Calculated properties

With B3LYP-D4/C-PCM, we obtain for the intermediate in the aqueous cleavage of the Sn-O bond of Sn(OH)3-OIn(OH)2(H2O) (a cluster model of an oxide of In, Ga, Zn or Sn, such as IGZO or ITO) by F⁻ (3 further explicit waters, etchant at 1 mol/L, a path on which the metal first binds the new group; at this point: with the bond whole and a new group other than water on the metal) an angle θ between the newly formed bond and the bond to the leaving group (LG) of 85 deg.